Computed values

Within SCAN+rVV10, YNaPb2S4 (P2/m) is found to have a volume of 24.0 Å³/atom.

CrAuPd<sub>6</sub> (P4/mmm) was studied in DFT-LDA (remark: not the ground state), where its electronic DOS in a window of about ±0.2 eV centered on the Fermi energy equals 1.410 states/eV per atom, its degree of spin polarisation around E<sub>F</sub> equals 40.17 % and its largest local magnetic moment (spin contribution) equals 2.332 μB.

Within DFT (r2SCAN), LiCa2AlSe4 (I-4) is found to have a formation energy per atom of -1.62 eV per atom.

Within SG4, In3Ga2BAs6 (P3m1) is found to have a formation energy per atom of 0.02 eV per atom.

Within SevenNet-l3i5 (machine-learned potential), Al<sub>2</sub>B<sub>4</sub>PAs<sub>5</sub> (Cm) is found to have a Hill shear modulus of 47.10 GPa, a modulus of elasticity (Hill average) of 120.7 GPa, a Poisson's ratio ν<sub>H</sub> in the Hill approximation of 0.281, a Vickers hardness predicted by an empirical model of 7.113 GPa, a polycrystalline longitudinal sound velocity of 5.996 km s⁻¹ and a transverse acoustic velocity v<sub>T</sub> in polycrystalline form of 3.307 km s⁻¹.

Within MN15, CdMgS2 (I-42d) is found to have a calculated bandgap of 4.48 eV.

Within DFT (r2SCAN), Pd<sub>2</sub>AsTe<sub>3</sub> (P-3m1) is found to have a volume of 23.5 Å³/atom.

Sr2SnO4 (P42/ncm) (+2.4% biaxial strain in the (001) plane) was studied in DFT (PBEsol), where its hole conductivity effective mass (directional harmonic mean) equals 6.960 m₀, its E<sub>strain</sub> equals 8.461 meV per atom and its mean biaxial stress (tension positive) equals 3.865 GPa.

La<sub>2</sub>Ir<sub>4</sub>GeSi<sub>3</sub> (P-4m2) (-3.6% isotropic strain within the (001) plane) was studied in DFT (PBEsol), where its volume equals 17.0 Å³/atom.

InNiGaF6 (P312) was studied in hybrid DFT (HSE06), where its Hill shear modulus equals 14.27 GPa, its modulus of elasticity (Hill average) equals 38.10 GPa, its largest local magnetic moment (spin contribution) equals 1.801 μB, its Poisson's ratio ν<sub>H</sub> in the Hill approximation equals 0.335, its polycrystalline longitudinal sound velocity equals 3.764 km s⁻¹ and its transverse acoustic velocity v<sub>T</sub> in polycrystalline form equals 1.876 km s⁻¹.

CaLaPt<sub>2</sub>Ni<sub>6</sub>B<sub>2</sub> (P6/mmm) was studied in WC, where its volume equals 13.3 Å³/atom.

Within r2SCAN+rVV10, SiTe (Cmc2<sub>1</sub>) (starting from the P21 structure) is found to have a Hill shear modulus of 18.37 GPa, a modulus of elasticity (Hill average) of 45.30 GPa, a structural energy difference relative to the Cmc21 form of -0.060 meV per atom and a Poisson's ratio ν<sub>H</sub> in the Hill approximation of 0.233.